First-principles data

DFT-PBE gives hexagonal Laves phase Fe₂Ti a magnetization M of 0.86 μB/atom.
DFT-r2SCAN predicts that PdCuBa₂O₄ [No. 47] has a D_calc of 6.81 g/cm^3, an E_hull (compound itself excluded from the hull) of 62 meV atom⁻¹, a cohesion energy of 4.70 eV per atom and an electronic DOS g(EF) of 0.25 per eV per atom.